DFT results

We ran PBEsol on ScIr2Al3 (P6/mmm) (keeping the YIr2Al3 lattice) and found that its DOS within ~0.2 eV of E_F is 0.587 states/eV per atom, its orientationally averaged unscreened plasma frequency is 4.898 eV, its unscreened plasma energy in the basal plane is 3.686 eV, its Drude plasma energy ħω_p along the c axis is 6.692 eV, its direction-averaged ρλ is 12.00 10⁻¹⁶ Ω m² and its (ρλ)_ab is 15.10 10⁻¹⁶ Ω m². We ran HSE06 on Y3Fe2Hg (P4/mmm) (remark: not the ground state) and found that its DOS within ~0.2 eV of E_F is 0.419 states/eV per atom, its spin polarization near the Fermi level is 16.47 % and its maximum local spin moment is 3.430 μ_B. When Sn2GePb5 (Cmm2) is calculated with LDA, the DOS within ~0.2 eV of E_F is 0.155 states/eV per atom. When La2AgC (R-3m) is calculated with HISS, the DOS within ~0.2 eV of E_F is 0.700 states/eV per atom and the Fermi velocity averaged over the Fermi surface is 3.476 10⁵ m/s. When CdZrIrNi (F-43m) is calculated with HSE06, the DOS within ~0.2 eV of E_F is 0.515 states/eV per atom, the Fermi velocity averaged over the Fermi surface is 5.533 10⁵ m/s, the C11 is 145.6 GPa, the C12 is 184.3 GPa and the C44 is 73.71 GPa. When ZrNbFe2 (P4/mmm) is calculated with r2SCAN, the DOS within ~0.2 eV of E_F is 0.815 states/eV per atom, the Fermi velocity averaged over the Fermi surface is 3.725 10⁵ m/s, the spin polarization near the Fermi level is 6.02 % and the maximum local spin moment is 1.703 μ_B. We ran r2SCAN on Ti2GaN (R3m) and found that its DOS within ~0.2 eV of E_F is 0.437 states/eV per atom, its Fermi velocity averaged over the Fermi surface is 3.683 10⁵ m/s, its orientationally averaged unscreened plasma frequency is 3.761 eV, its unscreened plasma energy in the basal plane is 4.155 eV, its Drude plasma energy ħω_p along the c axis is 2.813 eV and its direction-averaged ρλ is 14.79 10⁻¹⁶ Ω m². We ran PBEsol on AgAl (P4mm) and found that its DOS within ~0.2 eV of E_F is 0.343 states/eV per atom. When Ba2AgCuS4 (P4/mmm) is calculated with PBEsol, the DOS within ~0.2 eV of E_F is 0.336 states/eV per atom, the arithmetic mean of the Voigt and Reuss shear moduli is 27.38 GPa, the Young's modulus (Voigt–Reuss–Hill average) is 70.43 GPa, the ν_H is 0.286, the aggregate compressional wave velocity V_P is 4.377 km s⁻¹ and the speed of sound (shear waves, polycrystal) is 2.396 km s⁻¹. When Pb2VO4 (I4/mmm) is calculated with PBEsol, the DOS within ~0.2 eV of E_F is 0.323 states/eV per atom, the spin polarization near the Fermi level is 86.60 % and the maximum local spin moment is 0.775 μ_B. We ran HSE06 on Ti3Mo2Pt (P4/mmm) and found that its DOS within ~0.2 eV of E_F is 0.814 states/eV per atom. We ran r²SCAN+rVV10 on ordered Si0.5Ge0.125Sn0.375 (P2) and found that its DOS within ~0.2 eV of E_F is 0.017 states/eV per atom.